Calculated properties

With r2SCAN, we obtain for B1 scandium monoselenide a ħω_p of 6.0 eV, a root-mean-square Fermi velocity of 0.69 ×10⁶ m/s, a ħω_ln of 8.0 meV, a coupling-weighted RMS phonon energy of 12 meV, a λ⟨ω²⟩ of 210 meV² and an energy below which phonons contribute 50% of the EPC constant λ of 8.9 meV.

With PBEsol + SOC, we obtain for Hf3Se2 in I4/mmm a ħω_p of 3.5 eV, a root-mean-square Fermi velocity of 0.55 ×10⁶ m/s, a ħω_ln of 11 meV, a coupling-weighted RMS phonon energy of 13 meV, a λ⟨ω²⟩ of 51 meV² and an energy below which phonons contribute 50% of the EPC constant λ of 10 meV.

With r2SCAN, we obtain for C4 Ti2 V3 in No. 12 a ħω_p of 3.0 eV, a root-mean-square Fermi velocity of 0.29 ×10⁶ m/s, a density of states at the Fermi level for both spins of 0.44 per eV per atom, a dimensionless electron–phonon coupling (EPC) strength λ of 0.41, an electron–phonon transport coupling constant λtr of 0.43 and a phonon energy at which the cumulative transport electron-phonon coupling reaches half its total of 34 meV.

Calculations on Ge3 Sc5 in No. 193 with r2SCAN yield a ħω_p of 1.7 eV, a root-mean-square Fermi velocity of 0.20 ×10⁶ m/s, a density of states at the Fermi level for both spins of 0.58 per eV per atom, a dimensionless electron–phonon coupling (EPC) strength λ of 0.22, an electron–phonon transport coupling constant λtr of 0.25 and a phonon energy at which the cumulative transport electron-phonon coupling reaches half its total of 21 meV.

Calculations on Ta4WMo in P4/mmm with r2SCAN yield a Drude plasma frequency in the a direction of 7.4 eV and a c-axis plasma frequency of 5.1 eV.

With PBEsol + SOC, we obtain for Co2 Pd1 Te4 in No. 227 a ħω_p of 2.4 eV, a root-mean-square Fermi velocity of 0.36 ×10⁶ m/s, a ħω_ln of 14 meV, a coupling-weighted RMS phonon energy of 19 meV, a λ⟨ω²⟩ of 91 meV² and an energy below which phonons contribute 50% of the EPC constant λ of 15 meV.

With r2SCAN, we obtain for Ho5 S7 in No. 12 a ħω_p of 2.2 eV, a root-mean-square Fermi velocity of 0.62 ×10⁶ m/s, a density of states at the Fermi level for both spins of 0.11 per eV per atom, a dimensionless electron–phonon coupling (EPC) strength λ of 0.26, an electron–phonon transport coupling constant λtr of 0.32 and a phonon energy at which the cumulative transport electron-phonon coupling reaches half its total of 14 meV.

With r2SCAN, we obtain for Ca2 Ni1 Pd1 Zn1 in No. 44 a Drude plasma frequency in the a direction of 5.8 eV, a b-axis plasma energy of 4.2 eV and a c-axis plasma frequency of 4.6 eV.

With r2SCAN, we obtain for Ga1 Rh1 Y1 in No. 62 a ħω_p of 3.7 eV, a root-mean-square Fermi velocity of 0.41 ×10⁶ m/s, a density of states at the Fermi level for both spins of 0.58 per eV per atom, a dimensionless electron–phonon coupling (EPC) strength λ of 0.58, an electron–phonon transport coupling constant λtr of 0.58 and a phonon energy at which the cumulative transport electron-phonon coupling reaches half its total of 12 meV.

With PBEsol + SOC, we obtain for BaPtAs2 in Cmcm a ħω_p of 3.7 eV, a root-mean-square Fermi velocity of 0.59 ×10⁶ m/s, a density of states at the Fermi level for both spins of 0.33 per eV per atom, a dimensionless electron–phonon coupling (EPC) strength λ of 0.51, an electron–phonon transport coupling constant λtr of 0.50 and a phonon energy at which the cumulative transport electron-phonon coupling reaches half its total of 11 meV.

With r2SCAN, we obtain for TiO in P-62m a Drude plasma frequency in the a direction of 1.9 eV and a c-axis plasma frequency of 1.9 eV.

Calculations on Ho2 Pb1 Pd2 in No. 127 with r2SCAN yield a Drude plasma frequency in the a direction of 3.8 eV and a c-axis plasma frequency of 5.6 eV.